PdSb$_2$ (palladium antimonide) (C2/c, no. 15), -3.6% biaxial strain in the (001) plane, other dimensions held / DFT (PBE) / calculated direct gap E$_g$,dir 0.196 eV
InAlO$_3$ (indium aluminum oxide) (R3c, no. 161) / DFT (PBE) / ΔH$_f$ -2.24 eV atom⁻¹
AlB$_3$As$_4$ (P$\bar{4}$3m, no. 215) / DFT-LDA / cell volume per atom 15.4 A^3/atom
FeSb (iron antimonide) (Cmcm, no. 63), -2.4% biaxial strain in the (001) plane / DFT (PBEsol) / lattice parameter a 3.870 Å / b-axis length 6.648 Å / cell parameter along the c axis 5.077 Å / theoretical density 9.031 g/cm^3 / mean distance to the closest neighbouring atom 2.550 Å / shortest Fe nearest-neighbour distance 2.538 Å; vs expt.: unstrained FeSb (hexagonal, P63/mmc): density = 8.05 g/cm³ (X-ray diffraction)
HfTe$_2$ (hafnium telluride) (P$\bar{3}$m1, no. 164) / DFT-LDA / cell volume per atom 27.5 A^3/atom
AuInBr$_4$ (gold indium bromide) (C2/m, no. 12) / PBE+D3(BJ) / electron effective mass 0.33 mₑ
intermetallic Li$_4$NiHg$_2$Sn (R3m, no. 160), +0.8% uniaxial strain along [0001] / r2SCAN meta-GGA / mean ε$_{trans}$ -0.157 %
Ga$_4$Cl$_7$ (gallium chloride) (R$\bar{3}$m, no. 166) / PET-OMat-S (machine-learned potential) / cell volume per atom 29.4 A^3/atom
ordered HgSe$_{0.5}$Te$_{0.5}$ (C2/m, no. 12) / PET-MAD-S 1.6 (machine-learned potential) / cell volume per atom 28.7 A^3/atom
B2 NiAl (Pm-3m), -2.4% uniaxial strain along [001] / DFT (PBEsol) / D(E) averaged from about 0.2 eV below to about 0.2 eV above E$_F$ 0.412 states/eV per atom / ⟨v$_F$⟩ 7.376 10⁵ m/s / uniaxial tensile stress (negative in compression) -2.663 GPa
intermetallic IrPt (P4/mmm, no. 123) / DFT (PBE) / D(E) averaged from about 0.2 eV below to about 0.2 eV above E$_F$ 1.425 states/eV per atom / ⟨v$_F$⟩ 4.377 10⁵ m/s
CaF2 (Fm-3m) / HSE06 hybrid DFT / calculated band gap 9.15 eV; vs expt.: band gap = 12.0 eV (298 K)